Calculated properties

Compound	System	Theory	Remark	Result
neutral La atom interacting with a neutral Ta atom in vacuum	lowest electronic state found, classical scattering by the repulsive part of the potential, by centre-of-mass energy	scalar-relativistic ωB97M-V	not checked against measurements	momentum-transport cross section for collisions at 100 eV 5.59 Å²; momentum-transport cross section for collisions at 300 eV 3.69 Å²; momentum-transport cross section for collisions at 1000 eV 2.15 Å²; momentum-transport cross section for collisions at 3000 eV 1.21 Å²
neutral K atom interacting with a neutral Pb atom in vacuum	lowest electronic state found, classical scattering by the repulsive part of the potential, by centre-of-mass energy	scalar-relativistic CCSD(T)	not checked against measurements	momentum-transport cross section for collisions at 100 eV 5.06 Å²; momentum-transport cross section for collisions at 300 eV 3.01 Å²; momentum-transport cross section for collisions at 1000 eV 1.60 Å²